DFT results

a 6-atom Re cluster on monolayer 1T-HfS2, lowest form found, unreacted with the surface by rev-vdW-DF2 (remark: the same calculation in r2SCAN+rVV10 missed its lab check; a much lower form may have been missed; rests on an intact structure that is metastable against reacting with the surface; the flat form isn't level) -> E$_{b}$ = [n E$_{adatom}$/slab − E$_{cluster}$/slab − (n − 1) E$_{slab}$]/n 1.11 eV, formation energy per atom with respect to bulk metal 2.69 eV, cluster binding energy per atom with respect to atoms in vacuum (> 0 if bound) 5.39 eV, E$_{frag}$ (4 + 2 atoms, fragments adsorbed) 4.37 eV